formula, case, functional, length of the newly formed B–Si bond in the product [Å]
otherwise H-passivated Si(110) surface, "reaction BH2* + H* → BH* + H2(g) (elimination from an adsorbed fragment; the group's H leaves with the other site's H, and its B atom bonds to that site) at two bonded surface atoms (Si-BH2 and Si-H), computational cell spanning 1.25 nm^2", r2SCAN+rVV10, 1.97